## amorphous In-Zn-O with In:Zn = 1:5, Zn atom (with a share of the trapped electrons; neighbours O at 2.01, 2.07 and 2.09 Å; nearest metal Zn at 2.61 Å; 1.6 Å from the defect) at an O vacancy (charge 0; the missing O was bonded to 4 Zn; nearest metals Zn at 1.6 Å, Zn at 1.7 Å, Zn at 1.8 Å, Zn at 2.0 Å and Zn at 3.4 Å)
DFT-r2SCAN results
remark: a learned potential made the glass
excess s-electron population in the atomic sphere over that of the same atom in the absence of the defect: 0.06